Simulation summary

When Cu2K2SiC3 (I4mm, #107) is calculated with MS2 (remark: doubtful: it includes the strain energy of another functional's geometry), the energy relative to the composition-weighted average of KCuC2 and KCuSi2 in their P4/mmm forms is 152.0 meV/atom.